With PBEsol on HSE06 geometries, we obtain for a calcium substitutional on aluminum (CaAl) in sapphire (aluminum oxide) (charge +2, spin 3/2, about C3 symmetry, nucleus: Al with 6 O at 1.85 to 1.97 Å, 1.88 Å from the atom with the most spin, mean of 3 alike) (remark: the ground state is unsure) a ²⁷Al nuclear quadrupole coupling constant (NQCC) of -1.12 MHz and a Voronoi spin population of the atom of -0.003 electrons.
Calculations on the oxygen–lithium complex (ON–LiAl) in wurtzite aluminum nitride (charge 0, spin 1/2, about Cs symmetry, nucleus: Al with 4 N at 1.87 to 1.91 Å, 1.89 Å from the atom with the most spin, mean of 2 alike) with DD-PBE0 on HSE06 geometries yield a ²⁷Al nuclear quadrupole coupling constant (NQCC) of 5.43 MHz and a Voronoi spin population of the atom of -0.003 electrons.